Computed values

FeIrNi6 in P4/mmm, no. 123
functional: r²SCAN
remark: doubtful
lowest optical phonon at the zone centre (negative if imaginary): 127.4 cm⁻¹

Sc3Cu2Li in P4/mmm, no. 123
functional: HSE
lowest optical phonon at the zone centre (negative if imaginary): 83.37 cm⁻¹